{"formula": "clean Ru(0001)", "case": "bis(ethylcyclopentadienyl)ruthenium adsorbed on a full inhibitor layer of diethyl disulfide (bound by Et2S2 → 2 C2H5S*; 2.5 per nm²), less one molecule per cell,, surface cell area 1.57 nm², p = 10 Pa", "xc": "transition-state theory on rev-vdW-DF2//r2SCAN+rVV10", "remark": "not checked against measurements; with estimated vibrations", "log₁₀ of the equilibrium fractional surface coverage of the undissociated molecule at 250 °C, reactions excluded": -5.9}
{"formula": "dried amorphous SiO2, with strained, exposed Si and 1.4 free OH per nm²", "case": "Ge2H6 adsorbed, 1.45 nm² cell, gas at 10 Pa", "xc": "transition-state theory on optB88-vdW//r2SCAN+rVV10", "remark": "not checked against measurements; one patch of a glass that a learned potential made; the slab has a lower form", "log₁₀ of the equilibrium fractional surface coverage of the undissociated molecule at 250 °C, reactions excluded": -6.2}
{"formula": "NH2/NH-terminated amorphous Si3N4 (4.3 NH2/nm², 4.3 NH/nm²)", "case": "HfCl4 adsorbed, surface cell area 1.16 nm², p = 10 Pa", "xc": "transition-state theory on rev-vdW-DF2//r2SCAN+rVV10", "remark": "not checked against measurements; one patch of a glass that a learned potential made; the slab has a lower form", "log₁₀ of the equilibrium fractional surface coverage of the undissociated molecule at 250 °C, reactions excluded": 0.0}
{"formula": "bare Cu(111)", "case": "(cyclopentadienyl)tris(dimethylamido)hafnium adsorbed on a full inhibitor layer of 1,3-dimethylimidazol-2-ylidene (bound by IMe → C5H7N2* + ½ H2; 3.4 per nm²), 1.48 nm² cell, gas at 10 Pa", "xc": "transition-state theory on rev-vdW-DF2//r2SCAN+rVV10", "remark": "not checked against measurements; with estimated vibrations", "log₁₀ of the equilibrium fractional surface coverage of the undissociated molecule at 250 °C, reactions excluded": -9.4}
{"formula": "clean W(110)", "case": "dichlorobis(cyclopentadienyl)hafnium adsorbed on a full inhibitor layer of bis(dimethylamino)dimethylsilane (bound by SiMe2(NMe2)2 → SiC4H12N* + C2H6N*; 1.3 per nm²), surface cell area 1.48 nm², p = 10 Pa", "xc": "transition-state theory on r2SCAN+rVV10", "remark": "not checked against measurements; the inhibitors move aside, over an unknown barrier; with estimated vibrations", "log₁₀ of the equilibrium fractional surface coverage of the undissociated molecule at 250 °C, reactions excluded": -10.3}
{"formula": "bare TiN(100)", "case": "(2,4-dimethylpentadienyl)(ethylcyclopentadienyl)ruthenium adsorbed on a full inhibitor layer of 3-hexyne (bound by hexyne → C6H9* + ½ H2; 2.8 per nm²), less one molecule per cell,, 1.78 nm² cell, gas at 10 Pa", "xc": "transition-state theory on optB88-vdW//r2SCAN+rVV10", "remark": "not checked against measurements; its electronic state is in doubt; with estimated vibrations", "log₁₀ of the equilibrium fractional surface coverage of the undissociated molecule at 250 °C, reactions excluded": -4.5}
{"formula": "chlorinated (-111) surface of monoclinic HfO2 with terminal and bridging Cl coverages of 2.3 and 6.9 nm⁻², respectively", "case": "HfCl4 adsorbed, surface cell area 1.31 nm², p = 10 Pa", "xc": "transition-state theory on ωB97M-V//r2SCAN+rVV10", "remark": "not checked against measurements; includes the strain of a crowded layer", "log₁₀ of the equilibrium fractional surface coverage of the undissociated molecule at 250 °C, reactions excluded": -7.2}